PBEsol on HSE06 geometries predicts that Cl on O's site next to a vacancy of O in monoclinic ZrO2 (space group P21/c) (charge 0, spin 1/2, on the O site with 3 Zr at a mean 2.09 Å and the O site with 3 Zr at a mean 2.09 Å, about C1 symmetry, nucleus: Zr with 7 O at 2.07 to 2.27 Å, 3.09 Å from the atom with the most spin) (remark: not checked against measurements) has a C_Q(⁹¹Zr) of -9.91 MHz.